Computed values

r2SCAN+rVV10 predicts that the etch step (*N)SiF3 + HCl(g) → *NH + SiClF3(g) (HCl breaking the last Si-N back bond; once the site has reacted with 2 HF; the site also has a dative bond to *NH2) on β-Si3N4(0001) with 6.0 × 10^14 cm⁻² NH2 and 6.0 × 10^14 cm⁻² NH (simulation cell with a 1.50 nm² cross-section parallel to the surface) has a bond distance of the new N–H bond in the final state of 1.01 Å.